LiAlSi2O6 in C2/c by v2-sregTM => calculated energy gap 5.83 eV
rock-salt CrN in Fm-3m, (001) surface, 6.1 Å film by HSE12 (remark: not the ground state) => calculated energy gap 0.00 eV
Zn2In2O5 in R3m, (11-20) surface, 3.4 Å film by HSEsol+SOC => calculated energy gap 2.50 eV; vs lab value: Zn2In2O5 (phase not stated): band gap 2.9 eV (3.6e+20 carriers per cm³)
CrBr2 in P42/mnm, (001) surface, 7.5 Å film by HISS => calculated energy gap 3.04 eV